Computed values

Calculations on Co interstitial in a-Zr₂Al₂O₇ (defect charge 0, ensemble average over cells) with HSE06 on r2SCAN geometries (remark: not checked against measurements; a learned potential made the glass; charge or spin leaves the guest in some cells; a lower path may be missing) yield a migration energy barrier to a distance of 10 Å, referenced to the lowest site of 1.89 eV.
Calculations on a Ga vacancy near the interface of SiO₂ on the polar faces of Al₀.₂₅Ga₀.₇₅N (5.8 Å into the Al0.25Ga0.75N from interface 1, the metal face, (0001), of Al0.25Ga0.75N against SiO2, at a site bonded to 4 N, Fermi level at the VBM of Al0.25Ga0.75N, against α-Ga) with HISS (remark: one site in one model; not converged with the cell's size; an unsure charge correction; a hybrid's energy for a metal is a doubtful reference; not checked against measurements) yield a formation energy of the defect with charge q = -2 of 12.20 eV and a formation energy of the defect with charge q = -3 of 14.96 eV.
With PBEsol ΔSCF on r2SCAN+rVV10 geometries, we obtain for a C atom (in C8H19N2OW; bonded to N and 3 C; one of 2 alike) of the adsorbed product of the step O-W(NtBu)2(NMe2)* + H2O → O-W(NtBu)2(OH)* + HNMe2 (earlier: W(NtBu)2(NMe2)2 binds at O-H and loses NMe2 as HNMe2) on monoclinic HfO₂(1̄11) hydroxylated to 2.3 bridged and 2.3 terminal OH groups/nm² (θ = 0.76 nm⁻²) (remark: not checked against measurements; the product may have lower forms) a core-level C 1s binding-energy shift (relative to C bonded to N and 3 C in gaseous W(NtBu)2(NMe2)2) of -0.09 eV.
With r2SCAN meta-GGA, we obtain for a Si dangling bond (three O back bonds) near the SiO₂/Si(001) interface (model 2) (2.6 Å into the amorphous SiO2 from interface 1, total charge 0, reaction: Si-H + H2S → Si-SH + H2) (remark: one path at one site in one model; not checked against measurements) a ΔEIS relative to a lone neutral passivated DB and H₂S gas of -0.04 eV, an energy at the top of the reaction barrier, taking the isolated uncharged passivated site plus H₂S in vacuum as zero of 2.47 eV and a product-state energy referenced to the isolated neutral passivated defect and gaseous H₂S of 0.21 eV.
With r2SCAN on HSE06 geometries, we obtain for W on Hf's site in HfZrO4 [Pc] (polar orthorhombic phase, Hf and Zr in alternate (001) planes, charge -2, spin 1, about C1 symmetry, nucleus: Zr with 7 O at 2.06 to 2.33 Å and 1 W at 2.87 Å, 2.87 Å from the atom with the most spin) (remark: hardly checked against measurements for such a metal; this charge is never the stable one; the isotropic part is numerically unsure by about 3 MHz; the isotropic part lacks core polarization; in a test radical the isotropic part was over 25% off the all-electron value) a ⁹¹Zr isotropic hyperfine coupling constant of 3.27 MHz.
With r2SCAN+rVV10, we obtain for a shorted MIM structure with TiN(001) plates and a (001)-oriented P4mm KNbO₃ insulator (17 cation planes thick, ending in KO, rock-salt TiN strained to fit the film, started as one domain, polarity named as it started, at the interface that the polarization points away from) (remark: not checked against measurements; the electrode is strained by up to 6.0%; the film split into two opposed domains, so its polarization and field are only means) an areal density of O(film)–Ti(electrode) contacts of 6.3 per nm², a shortest distance from a film oxygen atom to an electrode titanium atom of 1.76 Å, an avg. contact length, film O to electrode Ti of 1.76 Å, an areal density of K(film)–Ti(electrode) contacts of 31.7 per nm², a shortest distance from a film potassium atom to an electrode titanium atom of 3.03 Å and an avg. contact length, film K to electrode Ti of 3.43 Å.
Calculations on the nitrogen–sodium complex (N(O)–Na(Zn)) in B4 zinc oxide (charge -1, spin 1/2, about C3v symmetry, nucleus: O with 3 Zn at 1.91 to 1.92 Å and 1 Na at 2.17 Å, 3.6 Å from the atom with the most spin, mean of 3 alike) with HSE06 hybrid DFT yield a ¹⁷O A_iso of -0.70 MHz, an electron–nuclear dipolar coupling constant T for ¹⁷O (A∥ = A_iso + 2T) of -0.82 MHz, an e²qQ/h for ¹⁷O of 3.91 MHz, a ηQ of 0.01, an atomic spin population (Voronoi partitioning) of 0.003 electrons and a Np↑ − Np↓ in the atom's PAW sphere of 0.003 electrons.
Calculations on HF₂⁻ attack on a Si(OH)₂F-OSiH₃ cluster representing SiO₂ with Si–O bond rupture in aqueous medium (1 additional explicit water molecule(s), etchant 1 mol/L, associative pathway) with LC-ωPBE-D3(BJ)/SMD//B3LYP-D4 (remark: this method missed its lab check; the change with temperature is unreliable; with so few waters the barrier may be far off) yield a decadic logarithm of the Eyring–Polanyi rate per bond in s⁻¹ at 80 °C with etchant at 1 mol dm⁻³ of 5.5.